| formula | symmetry | case | theory | calculated band-gap energy [eV] |
|---|---|---|---|---|
| In8Se7S | P3m1 | +2.25% shear strain between [11-20] and [0001] | HSE06@PBE | 0.90 |